Computed values

Sn5Ge7 in P3m1, neutral Ge vacancy (site 2 of 7), 36-atom cell by r2SCAN0 (remark: doubtful: the step to a band edge, which was taken from another method's bands, may not hold here) -> theoretical E_gap (HOMO-LUMO) 0.000 eV
HgZnTe2 in Pna21, (100) surface, 11.5 Å film by vdW-DF-C09 (remark: doubtful: it includes the strain energy of another functional's geometry) -> E_surf 0.33 J m-2
intermetallic CoSn4(100) surface in #125, 6.2 Å thick by DFT (r2SCAN) -> mean nearest-neighbor separation 2.679 Å, film thickness (nucleus to nucleus) 4.133 Å, minimum nearest-neighbour distance 2.568 Å
tungsten molybdenum chromium nitride WMo2CrN4 in #187, neutral vacancy on the Mo sublattice (V_Mo), 32 atoms per supercell, pure elements as reference by PET-OMat-S (machine-learned potential) -> defect formation energy 0.52 eV
CoNi2Al2, (10-11) film, about 9 Å thick (on the ordered crystal's own axes), with In for the outermost Al by HSE12s -> magnetic moment 0.70 μB/atom
RuNi7 in Fm-3m, Mn substituting for Ru, 1 in 4 by r2SCAN+rVV10 -> ΔE_sub -1.40 eV
wolframite-type FeVO4 in P2/c, (001) surface, 9.5 Å film by DFT (PBEsol) (remark: not the ground state; doubtful: the gap is so narrow that the bands may be crossed or inverted) -> theoretical bandgap 0.14 eV; vs measured: bulk FeVO4 (P-1): optical gap = 2.1 eV
molybdenum vanadium tin sulfide MoVSn2S8 in #156, substitutional Br on the S site (Br_S) (site 2 of 8), 1 in every 32 substituted by r2SCAN+D3(BJ) -> mean density of states in a window of roughly ±0.4 eV centred on E_F 0.173 states/eV per atom, total spin moment m_s of the cell 4.344 μ_B, maximum spin magnetic moment on a single atom 1.211 μ_B
gallium(III) oxide in #160 by DFT (r2SCAN) -> length of lattice vector a 3.151 Å, c-axis lattice parameter 17.90 Å
HfAuCuIn in F-43m, (110) surface, 6.9 Å film by mTASK -> mean density of states in a window of roughly ±0.2 eV centred on E_F 0.594 states/eV per atom
scandium silver germanide ScAgGe in #189 by hybrid DFT (HSE06) -> heat of formation -0.63 eV/atom
magnesium chromium telluride MgCr2Te4 in #141 by vdW-DF2 -> maximum spin magnetic moment on a single atom 2.935 μ_B